Calculated properties

TiNbW2S4Se4 in P-6m2, No. 187 / PBE+D3(BJ) / DOS near EF (about ±0.4 eV): 0.447 states/eV per atom
BaNi2GeAs in C2/m, No. 12, under uniaxial strain of +1% in the [010] direction / PBE / DOS near EF (about ±0.2 eV): 0.650 states/eV per atom
In6P3As2Sb in P-4m2, No. 115 / PBEsol / bulk elastic modulus: 58 GPa
WMo3S3Te5 in Pm, No. 6, ε_biax = -1.6% in the (001) plane / PBEsol / harmonic mean of the directional hole effective masses: 1.810 m₀
lutetium niobate (LuNbO4) in P-4m2, No. 115 / vdW-DF2 / harmonic mean of the directional hole effective masses: 1.459 m₀
Cd2Hg2ZnS5 in Imm2 / PBEsol / calculated direct band gap: 0.367 eV
tetrairon nitride (Fe4N) in Pm-3m, No. 221, under uniaxial strain of +1% in the [001] direction / PBE (remark: doubtful) / energy difference ΔE with respect to the unstrained lattice: 0.108 meV per atom / axial stress under uniaxial loading (tensile positive): -0.111 GPa
HfTiSiGeTe8, 2D slab / PET-OMat-S (machine-learned potential) / E_f: -0.39 eV/atom